Simulation summary

bare Ru(0001), reaction Ru(tmm)(CO)3 → C7H5O3Ru* + H* (by C-H scission; Ru(tmm)(CO)3 = tricarbonyl(trimethylenemethane)ruthenium) at a full inhibitor layer of trimethylamine (bound by NMe3 → C3H8N* + ½ H2; 3.2 per nm²), less one molecule per cell,, 1.57 nm² cell by rev-vdW-DF2//r2SCAN+rVV10 (remark: not checked against measurements; other bonds change too) -> adsorbed-product state energy with respect to the isolated reactants -3.15 eV
the reaction CHC(O)CC(C)O* → CC(O)CC(C)O* + H* on Mo(321) by RPBE//rev-vdW-DF2 (remark: not checked against measurements) -> reaction energy with each species adsorbed separately 0.03 eV